Calculated properties

1. Ti3O5 in C2/m, no. 12, wavelength: 555, thickness: 200: DFT (r2SCAN) smallest principal value of ħω_p 0.70 eV, second-highest principal plasma energy divided by the highest 0.70, optical reflectance for 555 nm light 7 %, Q_LSP (−ε′/ε″) at 555 nm 0.00, L* value 33, red–green coordinate a* 4
2. Lu2Hf5N8 in I4/mmm, no. 139: DFT (r2SCAN) smallest principal value of ħω_p 4.77 eV, second-highest principal plasma energy divided by the highest 1, flat-surface absorptance averaged over the solar spectrum 50 %, T_vis (daylight, 10 nm thick film) 88 %, Q_LSP (−ε′/ε″) at 633 nm 0.00, optical reflectance for 633 nm light 8 %
3. SrY3Te4 in R-3m, no. 166: DFT (r2SCAN) smallest principal value of ħω_p 2.53 eV, second-highest principal plasma energy divided by the highest 1, flat-surface absorptance averaged over the solar spectrum 49 %, T_vis (daylight, 200 nm thick film) 6 %, Q_LSP (−ε′/ε″) at 555 nm 0.00, optical reflectance for 555 nm light 9 %
4. rhombohedral NiF3 in R-3c, no. 167: DFT (r2SCAN) smallest principal value of ħω_p 2.47 eV, second-highest principal plasma energy divided by the highest 0.93, flat-surface absorptance averaged over the solar spectrum 68 %, T_vis (daylight, 200 nm thick film) 6 %, Q_LSP (−ε′/ε″) at 555 nm 0.00, optical reflectance for 555 nm light 10 %
5. Sn2TaSe2 in Fmm2, no. 42: DFT (r2SCAN) smallest principal value of ħω_p 2.66 eV, second-highest principal plasma energy divided by the highest 0.85, flat-surface absorptance averaged over the solar spectrum 35 %, T_vis (daylight, 10 nm thick film) 35 %, Q_LSP (−ε′/ε″) at 633 nm 0.59, optical reflectance for 633 nm light 63 %
6. Sr3Ag8TiNb3O13 in P4/nmm, no. 129: r2SCAN+rVV10 smallest principal value of ħω_p 0.01 eV, second-highest principal plasma energy divided by the highest 1, flat-surface absorptance averaged over the solar spectrum 46 %, T_vis (daylight, 10 nm thick film) 84 %, Q_LSP (−ε′/ε″) at 633 nm 1.06, optical reflectance for 633 nm light 53 %
7. U2Re2C3 in C2/m, no. 12, wavelength: 633, thickness: 10: DFT (r2SCAN) smallest principal value of ħω_p 1.25 eV, second-highest principal plasma energy divided by the highest 0.88, optical reflectance for 633 nm light 53 %, Q_LSP (−ε′/ε″) at 633 nm 0.00, L* value 78, red–green coordinate a* -1
8. PdGaO2 in R-3m: DFT (r2SCAN) smallest principal value of ħω_p 1.06 eV, second-highest principal plasma energy divided by the highest 1, flat-surface absorptance averaged over the solar spectrum 59 %, T_vis (daylight, 200 nm thick film) 1 %, Q_LSP (−ε′/ε″) at 555 nm 0.00, optical reflectance for 555 nm light 30 %
9. orthorhombic perovskite SrNbO3: DFT (r2SCAN) smallest principal value of ħω_p 4.63 eV, second-highest principal plasma energy divided by the highest 0.99, flat-surface absorptance averaged over the solar spectrum 36 %, T_vis (daylight, 10 nm thick film) 97 %, Q_LSP (−ε′/ε″) at 633 nm 3.77, optical reflectance for 633 nm light 77 %
10. MgHf2ZrN4 in P4/mmm: DFT (r2SCAN) smallest principal value of ħω_p 6.57 eV, second-highest principal plasma energy divided by the highest 1, flat-surface absorptance averaged over the solar spectrum 33 %, T_vis (daylight, 10 nm thick film) 72 %, Q_LSP (−ε′/ε″) at 633 nm 1.08, optical reflectance for 633 nm light 54 %
11. In3HfO6 in R-3, no. 148: DFT (r2SCAN) smallest principal value of ħω_p 2.24 eV, second-highest principal plasma energy divided by the highest 0.98, flat-surface absorptance averaged over the solar spectrum 73 %, T_vis (daylight, 10 nm thick film) 90 %, Q_LSP (−ε′/ε″) at 633 nm 0.00, optical reflectance for 633 nm light 5 %
12. Ba6Bi7O21 in R-3, no. 148: DFT (r2SCAN) smallest principal value of ħω_p 2.69 eV, second-highest principal plasma energy divided by the highest 1, flat-surface absorptance averaged over the solar spectrum 55 %, T_vis (daylight, 10 nm thick film) 88 %, Q_LSP (−ε′/ε″) at 633 nm 0.00, optical reflectance for 633 nm light 2 %
13. Li4Au2InSn in P-4m2, no. 115: DFT (r2SCAN) smallest principal value of ħω_p 5.67 eV, second-highest principal plasma energy divided by the highest 1, flat-surface absorptance averaged over the solar spectrum 24 %, T_vis (daylight, 10 nm thick film) 70 %, Q_LSP (−ε′/ε″) at 633 nm 3.57, optical reflectance for 633 nm light 86 %
14. Li4Bi3 in Immm, no. 71, wavelength: 633, thickness: 10: DFT (r2SCAN) smallest principal value of ħω_p 4.23 eV, second-highest principal plasma energy divided by the highest 0.57, spectral width of the transparent region above the lowest plasmon frequency 0.00 eV, optical reflectance for 633 nm light 54 %, Q_LSP (−ε′/ε″) at 633 nm 0.50, L* value 78
15. LaNb3O8 in Pmma, no. 51, wavelength: 633, thickness: 10: DFT (r2SCAN) smallest principal value of ħω_p 0.64 eV, second-highest principal plasma energy divided by the highest 0.19, spectral width of the transparent region above the lowest plasmon frequency 0.00 eV, optical reflectance for 633 nm light 15 %, Q_LSP (−ε′/ε″) at 633 nm 0.00, L* value 35
16. Ba2C3 in I-43d, no. 220: DFT (r2SCAN) smallest principal value of ħω_p 1.17 eV, second-highest principal plasma energy divided by the highest 1, flat-surface absorptance averaged over the solar spectrum 63 %, T_vis (daylight, 10 nm thick film) 92 %, Q_LSP (−ε′/ε″) at 633 nm 0.60, optical reflectance for 633 nm light 34 %
17. SrY5P2S4 in P63/mmc: DFT (r2SCAN) smallest principal value of ħω_p 2.59 eV, second-highest principal plasma energy divided by the highest 1, flat-surface absorptance averaged over the solar spectrum 46 %, T_vis (daylight, 10 nm thick film) 89 %, Q_LSP (−ε′/ε″) at 633 nm 0.00, optical reflectance for 633 nm light 15 %
18. AgCd7Ga27Al5N32 in P3m1, no. 156, wavelength: 555, thickness: 200: DFT (r2SCAN) smallest principal value of ħω_p 0.00 eV, second-highest principal plasma energy divided by the highest 1, optical reflectance for 555 nm light 27 %, Q_LSP (−ε′/ε″) at 555 nm 0.06, L* value 61, red–green coordinate a* 10
19. Pd2PtAl6 in P-3m1, no. 164: DFT (r2SCAN) smallest principal value of ħω_p 7.41 eV, second-highest principal plasma energy divided by the highest 1, flat-surface absorptance averaged over the solar spectrum 17 %, T_vis (daylight, 10 nm thick film) 57 %, Q_LSP (−ε′/ε″) at 532 nm 3.60, optical reflectance for 532 nm light 85 %
20. Pr2MgSn4 in Pnma, no. 62, wavelength: 633, thickness: 10: DFT-PBEsol smallest principal value of ħω_p 2.23 eV, second-highest principal plasma energy divided by the highest 0.91, optical reflectance for 633 nm light 59 %, Q_LSP (−ε′/ε″) at 633 nm 0.10, L* value 81, red–green coordinate a* 0.00
21. LiCu2S2 in I-42d: DFT (r2SCAN) smallest principal value of ħω_p 3.89 eV, second-highest principal plasma energy divided by the highest 0.99, flat-surface absorptance averaged over the solar spectrum 51 %, T_vis (daylight, 10 nm thick film) 90 %, Q_LSP (−ε′/ε″) at 633 nm 0.00, optical reflectance for 633 nm light 0.00 %
22. ScZr6N8 in Fm-3m, no. 225: DFT (r2SCAN) smallest principal value of ħω_p 5.44 eV, second-highest principal plasma energy divided by the highest 1, flat-surface absorptance averaged over the solar spectrum 47 %, T_vis (daylight, 200 nm thick film) 6 %, Q_LSP (−ε′/ε″) at 555 nm 0.00, optical reflectance for 555 nm light 12 %
23. AlTi4Si2N8 in R3m, no. 160: DFT (r2SCAN) smallest principal value of ħω_p 0.06 eV, second-highest principal plasma energy divided by the highest 1, flat-surface absorptance averaged over the solar spectrum 48 %, T_vis (daylight, 200 nm thick film) 10 %, Q_LSP (−ε′/ε″) at 555 nm 0.00, optical reflectance for 555 nm light 8 %
24. Ca2ZrN2 in R-3m, no. 166: r2SCAN+rVV10 smallest principal value of ħω_p 1.31 eV, second-highest principal plasma energy divided by the highest 1, flat-surface absorptance averaged over the solar spectrum 54 %, T_vis (daylight, 10 nm thick film) 64 %, Q_LSP (−ε′/ε″) at 1064 nm 1.19, optical reflectance for 1064 nm light 65 %
25. Cu7Ag in Pmmm, no. 47: DFT (r2SCAN) smallest principal value of ħω_p 8.33 eV, second-highest principal plasma energy divided by the highest 0.96
26. Ba2TaO4 in P4/mmm, no. 123: DFT (r2SCAN) smallest principal value of ħω_p 0.78 eV, second-highest principal plasma energy divided by the highest 1, flat-surface absorptance averaged over the solar spectrum 54 %, T_vis (daylight, 10 nm thick film) 96 %, Q_LSP (−ε′/ε″) at 633 nm 0.06, optical reflectance for 633 nm light 22 %
27. Ho8Bi3O8Te in C2/m, no. 12: DFT (r2SCAN) smallest principal value of ħω_p 0.24 eV, second-highest principal plasma energy divided by the highest 0.49, flat-surface absorptance averaged over the solar spectrum 57 %, T_vis (daylight, 10 nm thick film) 82 %, Q_LSP (−ε′/ε″) at 633 nm 0.00, optical reflectance for 633 nm light 32 %
28. CaTa3O6 in Immm, no. 71: DFT (r2SCAN) smallest principal value of ħω_p 1.08 eV, second-highest principal plasma energy divided by the highest 0.60, flat-surface absorptance averaged over the solar spectrum 70 %, T_vis (daylight, 200 nm thick film) 3 %, Q_LSP (−ε′/ε″) at 555 nm 0.00, optical reflectance for 555 nm light 18 %
29. NaBi3Se4 in Pm-3m: r2SCAN+rVV10 smallest principal value of ħω_p 5.99 eV, second-highest principal plasma energy divided by the highest 1, flat-surface absorptance averaged over the solar spectrum 27 %, T_vis (daylight, 10 nm thick film) 19 %, Q_LSP (−ε′/ε″) at 633 nm 0.00, optical reflectance for 633 nm light 42 %
30. Li3BC2 in C2/m: DFT (r2SCAN) smallest principal value of ħω_p 2.34 eV, second-highest principal plasma energy divided by the highest 0.99, flat-surface absorptance averaged over the solar spectrum 37 %, T_vis (daylight, 10 nm thick film) 77 %, Q_LSP (−ε′/ε″) at 633 nm 2.80, optical reflectance for 633 nm light 63 %
31. ZrN in P63/mmc, no. 194, wavelength: 633, thickness: 10: DFT-PBEsol smallest principal value of ħω_p 3.59 eV, second-highest principal plasma energy divided by the highest 0.48, optical reflectance for 633 nm light 36 %, Q_LSP (−ε′/ε″) at 633 nm 0.00, L* value 65, red–green coordinate a* 2
32. TiRe5O18 in P-3m1, no. 164: DFT (r2SCAN) smallest principal value of ħω_p 3.39 eV, second-highest principal plasma energy divided by the highest 1, flat-surface absorptance averaged over the solar spectrum 50 %, T_vis (daylight, 10 nm thick film) 92 %, Q_LSP (−ε′/ε″) at 633 nm 0.00, optical reflectance for 633 nm light 3 %